{"formula": "TiHfCN", "sg": "R3m", "case": "(11-20)-oriented surface, 7.9 Å film", "xc": "PBEsol", "work function [eV]": 3.12}
{"formula": "MoPBr", "sg": "P6_3mc", "case": "freestanding sheet, 4 layers", "xc": "LDA", "remark": "doubtful", "work function [eV]": 3.80}
{"formula": "TiNbS4", "sg": "Cmmm", "case": "(100)-oriented surface, 12.5 Å film", "xc": "PBEsol", "work function [eV]": 5.35}
{"formula": "YNi2B2C", "sg": "I4/mmm", "case": "(100)-oriented surface, 5.3 Å film", "xc": "PBEsol", "work function [eV]": 4.15}
{"formula": "PtAl", "sg": "P4/mmm", "case": "(101) surface, 12.8 Å film", "xc": "LDA", "work function [eV]": 4.98}
{"formula": "Fe3Ni2", "sg": "C2/m", "case": "(110) surface, 3.8 Å film", "xc": "PBEsol", "work function [eV]": 4.62}
{"formula": "B20 MnSi", "case": "(001)-oriented surface, 9.0 Å film", "xc": "PBE", "work function [eV]": 4.26}
{"formula": "WMo2Si6", "sg": "C222", "case": "(001)-oriented surface, 13.2 Å film", "xc": "PBE", "work function [eV]": 4.18}